DFT results

At the PBE level, a freestanding sheet of MoSe2Te2V (remark: doubtful) shows a work function Φ of 4.75 eV.

At the PBE level, a freestanding sheet of tantalum rhodium selenide TaRhSe4 shows a work function Φ of 4.94 eV.

At the PBE+SOC level, a freestanding sheet of MoS2Te2W (biaxial in-plane strain ε = +4.8%) shows a work function Φ of 5.03 eV.

At the LDA level, a sheet of SnGeTe4 shows a work function Φ of 5.33 eV.

According to optB88-vdW, a freestanding sheet of GeO2Ta2 has a work function Φ of 5.18 eV.

According to optB86b-vdW, a freestanding sheet of Br2CoCrS2 (remark: doubtful) has a work function Φ of 5.69 eV.

At the PW91 level, a freestanding sheet of zirconium tin telluride ZrSnTe4 shows a work function Φ of 5.31 eV.

At the MS2 level, a freestanding sheet of vanadium tin sulfide VSn2S6 (biaxial in-plane strain ε = +2%) (remark: doubtful) shows a work function Φ of 6.08 eV.